Simulation summary

At the DFT (r2SCAN) level, YIrZn in P-62m, hexagonal shows a real part of the dielectric constant at a wavelength of 633 nm of -2.8 and an imaginary dielectric function ε_2(633 nm) of 23.

According to DFT (r2SCAN), MgZr6Zn5 in Immm, orthorhombic has a real part of the dielectric constant at a wavelength of 633 nm of 5.4 and an imaginary dielectric function ε_2(633 nm) of 29.

At the DFT (r2SCAN) level, Ca2Ir4AlGe3 in P-4m2, tetragonal shows a real part of the dielectric constant at a wavelength of 633 nm of -2.4 and an imaginary dielectric function ε_2(633 nm) of 17.

According to DFT (r2SCAN), Mg2ZnSi in Amm2, orthorhombic has a real part of the dielectric constant at a wavelength of 633 nm of 13 and an imaginary dielectric function ε_2(633 nm) of 20.

According to DFT (r2SCAN), YZn6Ga6 in Immm, orthorhombic has a real part of the dielectric constant at a wavelength of 633 nm of -26 and an imaginary dielectric function ε_2(633 nm) of 36.

According to DFT (r2SCAN), Sc2ZrCo in Cmcm, orthorhombic has a real part of the dielectric constant at a wavelength of 633 nm of 2.8 and an imaginary dielectric function ε_2(633 nm) of 20.

At the DFT (r2SCAN) level, BaIrPdGa2 in P4/nmm, tetragonal shows a real part of the dielectric constant at a wavelength of 633 nm of -3.2 and an imaginary dielectric function ε_2(633 nm) of 17.

At the DFT (r2SCAN) level, Sc3Mg2Zr2 in Cmmm, orthorhombic shows a real part of the dielectric constant at a wavelength of 633 nm of -2.4 and an imaginary dielectric function ε_2(633 nm) of 21.

According to DFT (r2SCAN), Pd2PtCu5 in I4/mmm, tetragonal has a real part of the dielectric constant at a wavelength of 633 nm of -11 and an imaginary dielectric function ε_2(633 nm) of 17.

At the DFT (r2SCAN) level, CaZnSi in Pnma, orthorhombic shows a real part of the dielectric constant at a wavelength of 633 nm of 16 and an imaginary dielectric function ε_2(633 nm) of 20.

At the DFT (r2SCAN) level, RaRh4O8 in R-3m, rhombohedral shows a real part of the dielectric constant at a wavelength of 633 nm of 4.8 and an imaginary dielectric function ε_2(633 nm) of 0.48.

At the DFT (r2SCAN) level, SrRhGe2Si in I4mm, tetragonal shows a real part of the dielectric constant at a wavelength of 633 nm of -9.1 and an imaginary dielectric function ε_2(633 nm) of 13.